Simulation summary

HfZr2Se6 (hafnium zirconium selenide) (No. 163)
functional: HSE12s
calculated band gap: 1.01 eV

S5 Sb6 Se1 (No. 1), under 1 GPa
functional: r2SCAN+D3(BJ)
calculated band gap: 0.00 eV

Mg4NiO5 (magnesium nickel oxide) (No. 12), spin spiral with a rotation angle of 120°
functional: hybrid DFT (HSE06)
calculated band gap: 5.35 eV

MgLa2CrO6 (magnesium lanthanum chromium oxide) (No. 148)
functional: AM05+SOC
calculated band gap: 0.00 eV

Kr (krypton) (No. 229)
functional: HSE06+D3
calculated band gap: 8.63 eV
measured: Kr (solid, Fm-3m): band gap 11.61 eV

Ag2Cu2Zn (R-3m)
functional: r2SCAN+rVV10
calculated band gap: 0.00 eV

Pt4 Rb2 S5 Se1 (No. 8)
functional: DFT (PBEsol)
calculated band gap: 1.11 eV

Ge1 Mn1 Te3 (No. 148), (0001)-layered antiferromagnetic order
functional: hybrid DFT (HSE06)
calculated band gap: 0.00 eV

HfVO4 (hafnium vanadium oxide) (No. 129)
functional: DFT (PBEsol)
calculated band gap: 0.00 eV

CdZnPbSe4 (I-4)
functional: TPSS
calculated band gap: 0.43 eV

HfTiGe (hafnium titanium germanide) (No. 129)
functional: HSEsol
calculated band gap: 0.00 eV

Al2TaNbO8 (aluminum tantalum niobium oxide) (No. 8), under biaxial strain of -3% in the (100) plane, other dimensions fixed
functional: DFT (PBEsol)
calculated band gap: 3.83 eV

Y-Au-Zn compound Y4AuZn (No. 123), (001) in-plane biaxial strain of +1.2%
functional: AM05
calculated band gap: 0.00 eV

Co3Ni (Pm-3m), at 8 GPa
functional: DFT (LDA)
calculated band gap: 0.00 eV

C4HN5 (No. 14), uniaxial strain ∥ [100]: +0.5%
functional: HSE06+D3(BJ)
calculated band gap: 5.17 eV

MnFe3Ni12 (P4/mmm), -0.5% uniaxial strain along [110]
functional: PBEsol+DMFT
calculated band gap: 0.00 eV

Sr-Mn-Ga compound SrMnGa (No. 129)
functional: hybrid DFT (HSE06)
calculated band gap: 0.00 eV

Y-Mn-Ti-Sn compound YMnTiSn2 (No. 119)
functional: DFT (PBEsol)
remark: doubtful
calculated band gap: 0.00 eV

Zn2HgS3 (zinc mercury sulfide) (No. 1)
functional: hybrid DFT (HSE06)
calculated band gap: 1.64 eV

Cd2 Ge3 O8 (No. 12), uniaxial strain ∥ [100]: +1.2%
functional: hybrid DFT (HSE06)
calculated band gap: 3.51 eV

TiMnSb (titanium manganese antimonide) (No. 129), shear strain of +1.12% between the [001] and [100] directions
functional: DFT (LDA)
calculated band gap: 0.00 eV

YGaI (yttrium gallium iodide) (No. 164)
functional: vdW-DF2
remark: doubtful: so small a gap may close between the k-points
calculated band gap: 0.05 eV

Ni-Cu compound NiCu6 (No. 148)
functional: optB88-vdW
calculated band gap: 0.00 eV

Ta5W4Mo (P4/mmm), -1.5% uniaxial strain along [110]
functional: DFT (PBEsol)
calculated band gap: 0.00 eV